Computed values

- GaN [P6₃mc], (101̄0) cleavage through a layer of substitutional Al on Ga sites, wurtzite, 1.51 Al atoms/nm² (1 per 4 primitive surface cells), charge-neutral supercell, cleaved across an interlayer spacing of 1.84 Å, both faces terminated by Ga and N, Al at the relaxed surface after cleavage: DFT-r2SCAN (remark: may be a surface state) ionization potential (IP) of the highest occupied state for the Al-decorated surface 5.79 eV